Calculated properties

DFT-r2SCAN gives Cs2MgSnCl6 in Fm-3m a formation energy of -1.95 eV per atom.

r2SCAN+rVV10 predicts that Mg2SnS4 in P2/m has a formation energy of -1.15 eV per atom.

DFT-r2SCAN predicts that Na5Li2Te2 in P4/nmm has a formation energy of -0.76 eV per atom.

DFT-r2SCAN gives Heusler Ru2HfSn in Fm-3m a formation energy of -0.68 eV per atom.

DFT-PBEsol gives LaSn6Ru3IrTe6 in R-3 a formation energy of -0.47 eV per atom.

r2SCAN+rVV10 predicts that FeSeS in P21/c has a formation energy of -0.44 eV per atom.

SCAN gives Bi2Ir2O7 in Fd-3m a formation energy of -1.05 eV per atom.

PBE0 gives SrClF5 in P-1 a formation energy of -2.04 eV per atom.